First-principles data

Q: What does DFT (r2SCAN) give for Zr₂Co₂Si (C2/c)?
A: The imaginary part of the interband dielectric function at 0.5 eV is 78, the imaginary part of the interband dielectric function at 0.75 eV is 55, the imaginary part of the interband dielectric function at 1 eV is 41, the imaginary part of the interband dielectric function at 1.25 eV is 34, the imaginary part of the interband dielectric function at 1.5 eV is 30 and the imaginary part of the interband dielectric function at 2 eV is 24.

Task: estimate the r²SCAN+rVV10 result for C26H16N6 (P-1).
Answer: Pugh's ratio B/G 2.83, longitudinal acoustic velocity 3.61 km s⁻¹, transverse speed of sound 1.77 km s⁻¹, vm 1.98 km s⁻¹, Debye temp. 270 K and theoretical minimum κL 0.83 W/m·K

Task: estimate the DFT (r2SCAN) result for CrPt₁₂Cu₃ (P4/mmm).
Answer: average volume of chromium atoms by Bader partitioning 9.3 Å3, average volume of platinum atoms by Bader partitioning 16.1 Å3 and average volume of copper atoms by Bader partitioning 9.9 Å3

Task: estimate the DFT (r2SCAN) result for SrAl₂(P₂O₇)₂ (P1̄).
Answer: shear modulus μ 59.6 GPa, tensile modulus 147 GPa, Poisson coefficient 0.24, crystallographic density Dx 3.39 g cm⁻³, inverse volume compressibility 87.6 GPa and universal elastic anisotropy index 0.97

Q: What does DFT (r2SCAN) give for VGaSn (Pnma)?
A: The N_3d(EF) of V in states/(eV·V atom) is 0.61, the N_4s(EF) of Ga in states/(eV·Ga atom) is 0.019, the N_4p(EF) of Ga in states/(eV·Ga atom) is 0.17, the N_5s(EF) of Sn in states/(eV·Sn atom) is 0.042 and the N_5p(EF) of Sn in states/(eV·Sn atom) is 0.26.

Q: What does DFT (r2SCAN) give for Ti₃TaGe₂C₂ (P3m1)?
A: The calculated E_gap with SO coupling is 0.00 eV.

Task: estimate the DFT (r2SCAN) result for LiBaPuO₃ (P2₁/m).
Answer: cell volume per atom 16.1 Å³/atom

Q: What does r²SCAN+rVV10 give for Y₆GeTe₃S₂ (C2/m)?
A: The elastic tensor component C44 is 63.1 GPa, the elastic tensor component C55 is 63.3 GPa, the elastic tensor component C66 is 48.9 GPa, the elastic tensor component C15 is -24.0 GPa, the elastic tensor component C25 is 23.6 GPa and the elastic tensor component C35 is -0.1 GPa.

Task: estimate the hybrid DFT (HSE06) result for AgF₃ (Pnma).
Answer: magnitude of the largest Ag magnetic moment within atomic spheres 0.89 Bohr magnetons

Q: What does r²SCAN+rVV10 give for LaBiTe (Pnma)?
A: The ΔEf is -1.39 eV atom⁻¹.

Q: What does r²SCAN+rVV10 give for PtSe₂O₅ (C2/c)?
A: The Pugh's ratio B/G is 1.87, the longitudinal acoustic velocity is 2.76 km s⁻¹, the transverse speed of sound is 1.54 km s⁻¹, the vm is 1.72 km s⁻¹, the Debye temp. is 210 K and the theoretical minimum κL is 0.55 W/m·K.

Task: estimate the r²SCAN+U shifted to the HSE06 gap result for Ca₅Co₂Sc₂O₁₂ (C2).
Answer: refractive index in the long-wavelength limit 2.11, electronic part of the relative permittivity (εel) 4.47, index of refraction n for 589 nm light 2.22, long-wavelength refractive-index anisotropy 0.171, birefringence value (Δn) at λ = 589 nm 0.201 and Abbe's number 13

Task: estimate the DFT (r2SCAN) result for Rb₈Ga₅H₁₅ (Fd3̄).
Answer: average net Bader charge per Rb atom 0.81 e, average net Bader charge per Ga atom 0.42 e and average net Bader charge per H atom -0.57 e

Q: What does r²SCAN+rVV10 give for C₁₀H₁₃NO₃ (P1̄)?
A: The number of electrons in occupied 2p states per C atom is 2.6, the centre of gravity of the occupied C 2p states with respect to the top of the valence band is -4.93 eV, the number of electrons in occupied 1s states per H atom is 0.6, the centre of gravity of the occupied H 1s states with respect to the top of the valence band is -5.07 eV, the number of electrons in occupied 2p states per O atom is 4.5 and the centre of gravity of the occupied O 2p states with respect to the top of the valence band is -3.91 eV.

Q: What does r²SCAN+rVV10 give for HgNp₂I₆ (P3̄1m)?
A: The centre of gravity of the occupied I 5p states with respect to the top of the valence band is -2.71 eV.

Q: What does DFT (r2SCAN) give for NiAu₄Zn₅ (P4/mmm)?
A: The average net Bader charge per Ni atom is -0.20 e, the average net Bader charge per Au atom is -0.62 e and the average net Bader charge per Zn atom is 0.53 e.

Q: What does DFT (r2SCAN) give for LaZrRh (P4/nmm)?
A: The average net Bader charge per La atom is 1.05 e, the average net Bader charge per Zr atom is 1.28 e and the average net Bader charge per Rh atom is -2.33 e.

Q: What does DFT (r2SCAN) give for Sr₃Ru(CN)₃ (P6₃/m)?
A: The absolute value of eQV_zz/h at the ruthenium nucleus is 269 MHz, the highest Ru NQR frequency is 80.6 MHz, the EFG Vzz (C) is -5.24 ×10²¹ V/m², the η of the EFG at C is 0.03, the EFG Vzz (N) is -3.68 ×10²¹ V/m² and the η of the EFG at N is 0.03.

Task: estimate the r²SCAN+U result for Cs₂NaCrF₆ (R3̄m).
Answer: Curie–Weiss temperature -0.048 K

Task: estimate the DFT (r2SCAN) result for Ti₃CoC (Cmcm).
Answer: cell volume per atom 13.1 Å³/atom

Q: What does r²SCAN+rVV10 give for K₆CoSe₄ (P6₃mc)?
A: The shear modulus μ is 11.3 GPa, the tensile modulus is 29.2 GPa, the Poisson coefficient is 0.29, the crystallographic density Dx is 2.93 g cm⁻³, the inverse volume compressibility is 22.7 GPa and the universal elastic anisotropy index is 0.24.

Task: estimate the DFT (r2SCAN) result for HfIr7 (Fm-3m).
Answer: cell volume per atom 14.7 Å³/atom

Q: What does hybrid DFT (HSE06) give for perovskite LuGaO₃ (Pnma)?
A: The calculated E_gap is 5.74 eV.

Q: What does r²SCAN+rVV10 give for LiTlSn₂I₆ (R3)?
A: The energy above the convex hull is 48 meV per atom, the cohesive energy (E_coh) is 2.65 eV atom⁻¹, the crystallographic density Dx is 5.08 g cm⁻³ and the SOC-corrected formation energy is -0.657 eV atom⁻¹.

Q: What does r²SCAN+rVV10 give for C₁₆H₂₄CaN₆O₁₀S₄ (P1̄)?
A: The average net Bader charge per Ca atom is 1.68 e, the average net Bader charge per C atom is 0.17 e, the average net Bader charge per O atom is -1.36 e, the average net Bader charge per N atom is -0.98 e, the average net Bader charge per H atom is 0.36 e and the average net Bader charge per S atom is 1.61 e.

Task: estimate the r²SCAN shifted to the HSE06 gap result for Ba₂PuO₂(PO₄)₂ (C2/m).
Answer: 589 nm index of refraction with vibration direction approximately normal to (100) 1.78, RI at 589 nm (along b) 1.79 and principal refractive index at 589 nm (axis inclined 5° to c) 1.87

Q: What does DFT (r2SCAN) give for Ca₈In₂Bi (Immm)?
A: The number of electrons in occupied 5s states per In atom is 1.6, the EF-referenced center of mass of the occupied In 5s partial DOS is -5.49 eV, the number of electrons in occupied 5p states per In atom is 3.9, the EF-referenced center of mass of the occupied In 5p partial DOS is -1.45 eV, the number of electrons in occupied 6s states per Bi atom is 1.8 and the EF-referenced center of mass of the occupied Bi 6s partial DOS is -11.46 eV.

Task: estimate the DFT (r2SCAN) result for Sc₂MgCBi (P4/mmm).
Answer: imaginary part of the interband dielectric function at 0.5 eV 11, imaginary part of the interband dielectric function at 0.75 eV 12, imaginary part of the interband dielectric function at 1 eV 13, imaginary part of the interband dielectric function at 1.25 eV 17, imaginary part of the interband dielectric function at 1.5 eV 13 and imaginary part of the interband dielectric function at 2 eV 13

Q: What does r²SCAN+U give for NaMn₂Mo₂O₁₀H₃ (C2/m)?
A: The largest on-site spin moment (sphere-integrated) is 4.23 Bohr magnetons and the total energy of the lowest non-AM ordering minus that of the lowest AM ordering is -2.0 meV per magnetic atom.

Task: estimate the r²SCAN+U result for Na₂RaU₂O₇ (I4/mmm).
Answer: energy above the convex hull 3 meV per atom and crystallographic density Dx 7.42 g cm⁻³

Task: estimate the r²SCAN+rVV10 result for HgVSe₂ (P6₃/mmc).
Answer: N(EF) including spin-orbit coupling 0.24 per eV per atom

Task: estimate the DFT (r2SCAN) result for Ca₃Mg₂Au₂P₄ (P3̄m1).
Answer: L* value 69, color coordinate a* -8, CIELAB b* (+ yellow, − blue) 2 and CIE 1976 a,b chroma 8